Calculations on GaIn2YS6 [#15] with r²SCAN+rVV10 yield a convex hull distance ΔE_hull of 91 meV atom⁻¹, an atomization energy per atom of 4.23 eV/atom and a density ρ of 3.96 g cm⁻³.
With r2SCAN, we obtain for UNi2Tl2S4 [#12] an absolute value of the spin moment μS at the Ni site (SOC included) of 0.76 Bohr magnetons, an absolute value of the spin moment μS at the U site (SOC included) of 1.61 Bohr magnetons and a total spin moment (SOC included) of 0.11 μB per formula unit.
Calculations on Sr2PdCu3As4 [P-4m2] with r2SCAN yield an interband contribution to ε2 at 0.5 eV of 68, an interband contribution to ε2 at 0.75 eV of 54, an interband contribution to ε2 at 1 eV of 27, an interband contribution to ε2 at 1.25 eV of 10, an interband contribution to ε2 at 1.5 eV of 5.9 and an interband contribution to ε2 at 2 eV of 5.0.
Calculations on AlAuTa [#129] with r2SCAN yield a mean atomic volume of 17.1 Å3/atom.